Computed values

When Nb on Ti's site in ZnTi(BO3)2 (P21/c) (in the growth that favours it most) is calculated with r2SCAN with HSE06 band edges (remark: further charges may be stable), the formation energy in the +1 charge state with the Fermi level at the valence band maximum is -3.04 eV, the formation energy in the 0 charge state with the Fermi level at the valence band maximum is 0.47 eV and the formation energy in the -1 charge state with the Fermi level at the valence band maximum is 5.82 eV.